Calculated properties

DFT-r2SCAN gives Al7PtSr2 (P-4m2, #115) an Al–Al nearest-neighbor distance of 2.58 Å, a closest Pt–Al contact distance of 2.58 Å and a closest Sr–Al contact distance of 3.33 Å.
r²SCAN+rVV10 gives Be2TlLiCl6 (C2/c, #15) a closest Be–Cl contact distance of 1.96 Å, a closest Li–Cl contact distance of 2.33 Å and a closest Tl–Cl contact distance of 3.24 Å.
r²SCAN+U+rVV10 gives PuMn2RbBr8 (P-3, #147) a closest Mn–Br contact distance of 2.42 Å, a closest Pu–Br contact distance of 2.87 Å and a closest Rb–Br contact distance of 3.94 Å.
r²SCAN+U gives MoTa2Sr3O9 (P-3m1, #164) a closest Ta–O contact distance of 1.96 Å, a closest Mo–O contact distance of 2.08 Å and a closest Sr–O contact distance of 2.84 Å.
DFT-r2SCAN gives AgMnSe2 (Pm) a closest Mn–Se contact distance of 2.48 Å and a closest Ag–Se contact distance of 2.63 Å.
DFT-r2SCAN gives ordered Ba0.5Sr0.5Ge2 (Immm, #71) a Ge–Ge nearest-neighbor distance of 2.53 Å, a closest Sr–Ge contact distance of 3.35 Å and a closest Ba–Ge contact distance of 3.52 Å.
r²SCAN+rVV10 gives BiKCs2Cl6 (P21/c, #14) a closest Bi–Cl contact distance of 2.71 Å, a closest K–Cl contact distance of 3.00 Å and a closest Cs–Cl contact distance of 3.46 Å.
DFT-r2SCAN predicts that Pt8Cr2Ta (Immm, #71) has a closest Cr–Pt contact distance of 2.62 Å and a closest Ta–Pt contact distance of 2.72 Å.
DFT-r2SCAN gives Zn5Pt6Si (Immm, #71) a closest Pt–Si contact distance of 2.53 Å and a closest Pt–Zn contact distance of 2.60 Å.
DFT-r2SCAN predicts that Y5AsSe4 (Immm, #71) has a closest Y–As contact distance of 2.84 Å and a closest Y–Se contact distance of 2.88 Å.
DFT-r2SCAN predicts that Ga8PtLa2 (P4/mmm, #123) has a closest Pt–Ga contact distance of 2.60 Å, a Ga–Ga nearest-neighbor distance of 2.72 Å and a closest La–Ga contact distance of 3.09 Å.
r²SCAN+rVV10 gives Al2KCsCl8 (R-3, #148) a closest Al–Cl contact distance of 2.14 Å, a closest K–Cl contact distance of 3.13 Å and a closest Cs–Cl contact distance of 3.58 Å.
r²SCAN+rVV10 predicts that ScLa2Na3Se6 (C2/m, #12) has a closest Sc–Se contact distance of 2.76 Å, a closest Na–Se contact distance of 2.97 Å and a closest La–Se contact distance of 2.98 Å.
DFT-r2SCAN predicts that SnAlHf6 (P4/mmm, #123) has a closest Hf–Al contact distance of 3.05 Å, a Hf–Hf nearest-neighbor distance of 3.05 Å and a closest Hf–Sn contact distance of 3.07 Å.
DFT-r2SCAN gives Mg2Pt3Cu2 (Cmmm) a Cu–Cu nearest-neighbor distance of 2.31 Å, a closest Mg–Cu contact distance of 2.56 Å, a closest Pt–Cu contact distance of 2.65 Å and a closest Mg–Pt contact distance of 2.78 Å.
DFT-r2SCAN gives Ga3PtSr2 (P63/mmc, #194) a closest Pt–Ga contact distance of 2.70 Å and a closest Sr–Ga contact distance of 3.19 Å.
DFT-r2SCAN gives Ni5Fe (Cmmm, #65) a closest Fe–Ni contact distance of 2.46 Å and a Ni–Ni nearest-neighbor distance of 2.46 Å.
DFT-r2SCAN predicts that Al2Sc (Cmmm, #65) has a closest Sc–Al contact distance of 2.85 Å and an Al–Al nearest-neighbor distance of 2.88 Å.
DFT-r2SCAN gives In3Pt4MgBa2 (P-4m2, #115) a closest Pt–In contact distance of 2.71 Å, a closest Mg–Pt contact distance of 2.74 Å and a closest Ba–Pt contact distance of 3.49 Å.
r²SCAN+rVV10 predicts that K3Ag2Br7 (I4/mmm) has a closest Ag–Br contact distance of 2.65 Å and a closest K–Br contact distance of 3.22 Å.
DFT-r2SCAN predicts that sodium hexafluoroplumbate(IV) (Na2PbF6) (P42/mnm, #136) has a closest Pb–F contact distance of 2.08 Å and a closest Na–F contact distance of 2.25 Å.
DFT-r2SCAN gives KRb5F7 (Cmcm, #63) a F–F nearest-neighbor distance of 1.98 Å, a closest K–F contact distance of 2.47 Å and a closest Rb–F contact distance of 2.57 Å.
DFT-r2SCAN gives TiTaRh2 (P4/mmm) a closest Ti–Rh contact distance of 2.60 Å and a closest Ta–Rh contact distance of 2.85 Å.
DFT-r2SCAN gives Cu2AgTeO6 (C2/c, #15) a closest Cu–O contact distance of 1.91 Å, a closest Te–O contact distance of 1.93 Å and a closest Ag–O contact distance of 2.16 Å.
DFT-r2SCAN gives UZnSrO5 (C2/c, #15) a closest Zn–O contact distance of 1.94 Å, a closest U–O contact distance of 2.02 Å and a closest Sr–O contact distance of 2.46 Å.
r²SCAN+rVV10 predicts that C5H13N3O5 (P21, #4) has a closest H–N contact distance of 1.03 Å, a closest C–H contact distance of 1.09 Å, a closest C–O contact distance of 1.25 Å and a closest O–N contact distance of 1.25 Å.
DFT-r2SCAN predicts that Sc3MgY3S8 (R-3m, #166) has a closest Mg–S contact distance of 2.61 Å, a closest Sc–S contact distance of 2.62 Å and a closest Y–S contact distance of 2.73 Å.
r²SCAN+rVV10 predicts that C3H6Br2Cu2N6 (P21/m, #11) has a closest N–H contact distance of 1.01 Å, a closest C–N contact distance of 1.33 Å, a closest Cu–N contact distance of 1.98 Å and a closest Cu–Br contact distance of 2.49 Å.
DFT-r2SCAN gives Bi4Ni3Zr3 (I-43d, #220) a closest Ni–Bi contact distance of 2.60 Å and a closest Zr–Ni contact distance of 2.85 Å.
DFT-r2SCAN predicts that Tl5Sm3 (Cmcm, #63) has a closest Sm–Tl contact distance of 3.13 Å and a Tl–Tl nearest-neighbor distance of 3.13 Å.
DFT-r2SCAN gives Y2Ti3O9 (Pnma) a closest Ti–O contact distance of 1.88 Å and a closest Y–O contact distance of 2.24 Å.
DFT-r2SCAN gives Ni2Sc4C5 (Pmm2, #25) a C–C nearest-neighbor distance of 1.39 Å, a closest Ni–C contact distance of 1.87 Å and a closest Sc–C contact distance of 2.17 Å.